| crystal | symmetry | case | method | remark | work function [eV] | expt. |
|---|---|---|---|---|---|---|
| HfAuCuIn | - | (110) thin film, about 9 Å thick | DFT-LDA | - | 4.55 | - |
| ordered In₀.₂₅Ga₀.₇₅(100) surface | I4/mmm | 4.1 Å film | hybrid DFT (HSE06) | doubtful | 4.02 | - |
| HfZrMo(100) surface | I4mm | 5.0 Å film | DFT (r2SCAN) | - | 3.43 | - |
| TiNb₂Ru₆Al₃(001) surface | Immm | 19.4 Å film | DFT (PBEsol) | - | 4.62 | - |
| rocksalt indium(III) arsenide(110) surface | - | 16.0 Å film | r²SCAN+SOC | - | 4.75 | InAs (F-43m): work function = 4.9 eV (single crystal, (110) face, n-type) |
| LuNi | - | (010) thin film, about 8 Å thick, with La for the outermost Lu | PBEsol+SOC | - | 2.96 | - |
| Ta₂NbP₃(101̄0) surface | R32 | 4.9 Å film | r²SCAN+SOC | - | 4.39 | - |
| MgTi2C | R3m | (11-20) surface, 6.1 Å film | DFT (PBEsol) | - | 3.32 | - |
| Pt₅Pd(110) surface | P4/mmm | 3.9 Å film | GAM | - | 5.40 | - |
| Pd₆AuZn₂ | - | (010) thin film, about 11 Å thick ({001} on the underlying tetragonal axes), with Ni for the outermost Pd | HISS | doubtful | 4.09 | - |
| AlB2-type YB2 | P6/mmm | (10-11) surface, 11.4 Å film | DFT (PBEsol) | - | 3.21 | - |
| Ti6C5 | - | (110) film, about 9 Å thick, with Hf for the outermost Ti | DFT (r2SCAN) | - | 2.49 | - |
| Y₄HfRh₅(110) surface | P4/mmm | 7.0 Å film | r²SCAN+D3(BJ) | - | 3.70 | - |
| Sr2Ca4La | P3m1 | (11-20) surface, 7.8 Å film | DFT (r2SCAN) | - | 2.63 | - |
| Pt₃Au₂ | - | (0001) thin film, about 12 Å thick ({111} on the underlying cubic axes), with Ni for the outermost Pt | DFT (r2SCAN) | doubtful | 4.41 | - |
| Sr₂PdCuAs₄ | - | (110) thin film, about 8 Å thick (on the ordered crystal's own axes) | DFT (r2SCAN) | - | 3.79 | - |
| ZrNiGe(001) surface | P4/nmm | 12.8 Å film | HSEsol | - | 3.19 | - |
| TiMnCoGe(110) surface | F4̄3m | 8.1 Å film | rev-vdW-DF2 | - | 4.59 | - |
| Ta₆Nb₅(001) surface | C2/m | 12.4 Å film | DFT (r2SCAN) | - | 3.85 | - |
| Sc3CuZn3Si2 | P-62m | (10-10) surface, 22.1 Å film | hybrid DFT (HSE06) | - | 3.44 | - |
| NiV₂S₄(001) surface | C2/m | 15.6 Å film | HSEsol | - | 5.42 | - |
| VSn₃SSe₇ | Cm | nanosheet, 1 layer | r²SCAN+D3(BJ) | doubtful | 5.83 | - |
| molybdenum disilicide (MoSi₂) | - | (101) thin film, about 12 Å thick, with Ge for the outermost Si | hybrid DFT (HSE06) | - | 4.95 | - |
| Pb₃SnS₄(010) surface | C2/m | 6.2 Å film | hybrid DFT (HSE06) | - | 3.67 | - |